Simulation summary

At the PBEsol level, MgBe2HgTe4 [P-42m, tetragonal] shows a bulk elastic modulus of 48 GPa.